Calculated properties

| Formula | Space group | Case | Functional | Remark | Result |
|---|---|---|---|---|---|
| 3C-silicon carbide | F-43m, #216 | B dopant on a C site neighboring a B dopant on a C site, 3C polytype, charge +1, spin 1/2, about Cs symmetry, nucleus: C with 4 Si at 1.84 to 1.91 Å, 3.14 Å from the atom with the most spin | PBEsol on HSE06 geometries | probably depends on the cell's size | A<sub>iso</sub>(¹³C) 2.79 MHz; axial component b of the carbon-13 hyperfine tensor (A∥ = a + 2b) 3.85 MHz; atomic spin population (Voronoi partitioning) 0.034 electrons |
| diamond (carbon) | - | N on a lattice site neighboring Sn on a lattice site, charge 0, spin 1/2, about Cs symmetry, nucleus: C with 4 C at 1.49 to 1.56 Å, 1.49 Å from the atom with the most spin, mean of 2 alike | r2SCAN on HSE06 geometries | in a test radical the isotropic part was over 25% off the all-electron value | A<sub>iso</sub>(¹³C) -26.2 MHz; axial component b of the carbon-13 hyperfine tensor (A∥ = a + 2b) 1.16 MHz |